Computed values

PBE gives K2PtC2 (P-3m1, #164) a lowest optical phonon at the zone centre (negative if imaginary) of 52.12 cm⁻¹.
MACE-MPA-0 (machine-learned potential) predicts that LiMg6InO8 (P4/mmm, #123) has a lowest optical phonon at the zone centre (negative if imaginary) of 139.4 cm⁻¹.
PBE gives fluorite-type CuAl2 (Fm-3m, #225) a lowest optical phonon at the zone centre (negative if imaginary) of 255.8 cm⁻¹.
PET-OMat-S+D3(BJ) (machine-learned potential) predicts that ordered Cs0.75Li0.25Ge (Pnma, #62) has a lowest optical phonon at the zone centre (negative if imaginary) of 13.23 cm⁻¹.